Calculated properties

formula & space group & case & functional & remark & result \\
\hline
MgCuAl & Imma & - & vdW-DF2 & - & average volume per atom 16.6 Å³/atom \\
TaW$_{7}$ & P4/mmm & - & HSE06 & doubtful & density of states within about 0.2 eV of the Fermi energy 0.284 states/eV per atom \\
HfCuNiAl & F$\bar{4}$3m & - & r2SCAN & - & E$_{form}$ -0.51 eV per atom \\
RhCu$_{2}$ & P$\bar{3}$m1 & - & HSE06 & - & average volume per atom 12.6 Å³/atom \\
Ti$_{2}$CuAl$_{3}$ & R$\bar{3}$m & +1.5% biaxial strain in the (11-20) plane & PBEsol+SOC & - & net magnetization 0.09 μB per atom \\
Be$_{2}$SnSiAs$_{4}$ & I$\bar{4}$ & - & r2SCAN & - & average electron effective mass 0.30 m_e \\
SrMg$_{2}$N$_{2}$ & P$\bar{3}$m1 & +2% biaxial strain in the (0001) plane & AM05 & - & energy difference ΔE with respect to the unstrained lattice 7.066 meV/atom; avg. in-plane stress (+ = tension) 3.944 GPa \\
Sn$_{2}$ZnSSe$_{2}$ & P3m1 & - & TM & doubtful: the gap is so narrow that the bands may be crossed or inverted & calculated minimum direct band gap 0.479 eV \\
Sc$_{2}$InAlN$_{4}$ & Pm & +0.5% biaxial strain in the (010) plane & r2SCAN & - & energy difference ΔE with respect to the unstrained lattice 0.389 meV/atom; avg. in-plane stress (+ = tension) 1.103 GPa \\
Cu$_{2}$CrS$_{4}$ & I$\bar{4}$2m & - & r2SCAN+rVV10 & - & average volume per atom 19.3 Å³/atom \\
Ca2ZnCdSi2 & C2/m & - & PET-MAD-S 1.6 (machine-learned potential) & - & E$_{form}$ -0.46 eV per atom \\
MgCd$_{7}$SSe$_{7}$ & P3m1 & - & LDA & - & calculated minimum direct band gap 0.465 eV \\